Computed values

With r2SCAN+rVV10 with HSE06 band edges, we obtain for BiOCl(001) grown on NdSF(001) (remark: 4f levels left out) a valence offset (film less substrate) of -1.66 eV and a conduction offset (film less substrate) of -0.351 eV. With r2SCAN+rVV10 with HSE06 band edges, we obtain for hexagonal GaN(112̄0) grown on Y₂MoO₆(010), fit 2 a valence offset (film less substrate) of 1.28 eV and a conduction offset (film less substrate) of 1.15 eV.